Computed values

r²SCAN run on Sc at the (112̄1)[11̄00] symmetric tilt grain boundary of hcp Ru, 0.84 nm² per solute atom (remark: not checked against measurements; the host has moments that may be an artifact) finished: free-surface segregation energy from a substitutional site in bulk Ru (negative if bound) (solute left where the cleavage finds it) = -1.67 eV